Formula & System & Functional & Remark & Quadrupole coupling C_Q of ⁷¹Ga [MHz] \\
\hline
amorphous InGaZnO4 (cooled at 270 K/ps) & Ga atom (bonded to 5 O at 1.88 to 2.02 Å), defect-free, quenched sample 4 & HSE06 on r2SCAN geometries & such values missed their lab check; a learned potential made the glass & -17.6 \\